First-principles data

- sapphire (aluminum oxide), (C_Al–Zn_Al) defect complex, charge -1, spin 1/2, about C1 symmetry, nucleus: C with 3 O at 1.36 to 1.40 Å, part of the defect and with the most spin: HSE06 smallest-magnitude principal component of the carbon-13 HFC tensor 300 MHz, intermediate-magnitude principal value of the ¹³C hyperfine tensor 300 MHz, ¹³C hyperfine principal value A_zz (largest in magnitude) 539 MHz, core contribution to A_iso(¹³C) -87.4 MHz
- C in Fd-3m, Co on C's site, charge -1, spin 1, about C3v symmetry, nucleus: C with 4 C at 1.53 to 1.55 Å, 3.86 Å from the atom with the most spin, mean of 3 alike: HSE06 smallest-magnitude principal component of the carbon-13 HFC tensor 3.98 MHz, intermediate-magnitude principal value of the ¹³C hyperfine tensor 4.07 MHz, ¹³C hyperfine principal value A_zz (largest in magnitude) 5.89 MHz, core contribution to A_iso(¹³C) -0.41 MHz
- 4H-silicon carbide in No. 186, (B_C–Fᵢ) defect complex, 4H polytype, charge -1, spin 1/2, on the quasi-cubic site of C, about Cs symmetry, nucleus: C with 4 Si at 1.86 to 1.93 Å, 4.49 Å from the atom with the most spin: HSE06 (remark: this charge is never the stable one) smallest-magnitude principal component of the carbon-13 HFC tensor 2.19 MHz, intermediate-magnitude principal value of the ¹³C hyperfine tensor 2.20 MHz, ¹³C hyperfine principal value A_zz (largest in magnitude) 7.30 MHz, core contribution to A_iso(¹³C) -1.61 MHz
- monoclinic zirconium dioxide, (C_O–Cl_O) defect complex, charge 0, spin 1/2, on the O site with 4 Zr at a mean 2.21 Å and the O site with 3 Zr at a mean 2.09 Å, about C1 symmetry, nucleus: C with 4 Zr at 2.20 to 2.31 Å and 1 Cl at 2.49 Å, part of the defect and with the most spin: HSE06 (remark: this charge is never the stable one) smallest-magnitude principal component of the carbon-13 HFC tensor -27.6 MHz, intermediate-magnitude principal value of the ¹³C hyperfine tensor -28.5 MHz, ¹³C hyperfine principal value A_zz (largest in magnitude) 141 MHz, core contribution to A_iso(¹³C) -65.7 MHz